Calculated properties

bare a-InGaZnO4, surface Zn atom (bonded to 3 O, and to F of the adsorbate; 1.7 Å below the adsorbate-free surface's top heavy atom) beside reacted CF2 (split into CF (on Ga and O) and F (on Ga and Zn)), adsorption density 0.86 nm⁻² | r2SCAN ΔSCF on r2SCAN+rVV10 geometries (remark: its lab check passed, but had no case like this; one small patch, and a learned potential made the glass; other products may be lower) | Zn 2p3/2 relative binding energy (substrate line set to zero): 0.46 eV | initial-state component of the Zn 2p3/2 binding energy shift with respect to the substrate line: 0.08 eV | screening component of the substrate-referenced zinc 2p3/2 binding-energy shift: 0.38 eV